Computed values

Na2Si2O5 (amorphous), reaction Si-O + HF → Si-F + H-O of one molecule with one Si-O bond, one typical bond, r = 1.67 Å, θ(Si–O–Si) = 128°, nearest neighbors of attacked Si: 4 O, of leaving O: 2 Si by PBE0-D3(BJ) on r²SCAN+rVV10 geometries (remark: barely checked against measurements; a learned potential made the glass; other bonds change too; probably about 0.2 eV too low, to judge by coupled cluster on molecules; the search is unsure in glasses with a metal; the highest of 2 saddles) => transition state energy ETS (referenced to the free gas and pristine glass) 0.77 eV
amorphous Si40C44H60 (SiC:H, [H] = 42 at.%), reaction Si-C + HCl → Si-Cl + H-C of one molecule with one Si-C bond, minimum encountered when sampling such bonds by r²SCAN+rVV10 (remark: barely checked against measurements; the glass is a bond-switching model; probably about 0.2 eV too low, to judge by coupled cluster on molecules; the molecule may have easier ways to react) => transition state energy ETS (referenced to the free gas and pristine glass) 0.45 eV
hydrogenated amorphous silicon, with 10% H (modelled as H12Si108), reaction Si-H + NH3 → Si-NH2 + H2 of one molecule with one Si-H bond, at one 1.5 Å bond picked for a low transition state, with the attacked Si bonded to H at 1.50, Si at 2.32, Si at 2.36 and Si at 2.37 Å, and the leaving H to 1 Si by PBE0-D3(BJ) on r²SCAN+rVV10 geometries (remark: barely checked against measurements; a learned potential made the glass; some cells of the glass have a lower form; probably about 0.2 eV too low, to judge by coupled cluster on molecules; the highest of 2 saddles) => transition state energy ETS (referenced to the free gas and pristine glass) 0.54 eV
densified amorphous SiO2, reaction Si-O + HCl → Si-Cl + H-O of one molecule with one Si-O bond, lowest found in a search over such bonds by PBE0-D3(BJ) on r²SCAN+rVV10 geometries (remark: barely checked against measurements; the glass is a bond-switching model; probably about 0.2 eV too low, to judge by coupled cluster on molecules; a higher saddle may lie on the way) => transition state energy ETS (referenced to the free gas and pristine glass) 0.68 eV